DFT results

Calculations on La₄Pd₃Cu in Pmm2 with r²SCAN yield a net moment of 0.00 μB/atom. With r2SCAN+rVV10, we obtain for orthorhombic Bi₂S₃ a theoretical band gap of 1.60 eV. In experiments on it, the band gap is 1.26 eV (orthorhombic, indirect). With r2SCAN with spin-orbit coupling, we obtain for CuMgHgAlTe4 in I-4 a linear coefficient of the conduction edge's spin splitting in r2SCAN of 0.09 eV Å, a share of Rashba's pattern in the conduction edge's spins in r2SCAN of 0.00 %, a share of the conduction edge's spins on one axis in r2SCAN of 50 %, an overall share of the conduction edge's spins on one axis in r2SCAN of 50 % and a valley splitting of the valence edge in r2SCAN of 0.000 meV. With DD-RSH-CAM, we obtain for K3VO4 in P213 a theoretical band gap of 8.22 eV. With r²SCAN, we obtain for NdMgAl₄₄Si₁₄ in P4/m an energy of formation of 0.14 eV/atom. Calculations on Ba₅(AsO₄)₃F apatite with a search for surface states (r2SCAN) yield a theoretical part of the gap that surface states fill of 0.20 eV, a theoretical reach of filled surface states into the gap of 0.15 eV and a theoretical reach of empty surface states into the gap of 0.05 eV. Calculations on MgNi2O4 in Cccm with r2SCAN+U yield a bulk modulus of 152 GPa. With r2SCAN+rVV10, we obtain for La2SnBi in Cmcm a volume of 34.3 Å³/atom. Calculations on AgAlGeS₄ in Pc with HSE yield an energy of formation of -0.67 eV/atom. With r2SCAN+rVV10, we obtain for NaIn₅Se₄S₄ in F4̄3m a volume of 24.9 Å³/atom. With r²SCAN, we obtain for Cu24Al7Sn in Pm-3m an energy of formation of -0.15 eV/atom. With r²SCAN, we obtain for GeSi₂O₆ in Pnma an energy of formation of -2.47 eV/atom. With HSE, we obtain for BiCuS2 in Pnma a theoretical least direct gap of 1.49 eV. Experimentally, it has a band gap of 1.65 eV (approximate value). Calculations on RbPt₂In₃ in P4/nmm with r2SCAN+rVV10 yield a bulk modulus of 49 GPa. With r2SCAN+U, we obtain for the point defect Vac(V)× in LiMg₇AlV₆O₁₅ in P1 a change of the net moment by a vacancy of 1 μB. With r²SCAN, we obtain for the (111) surface of Y₃AuO₆ in C2/m an ionization energy of 5.59 eV.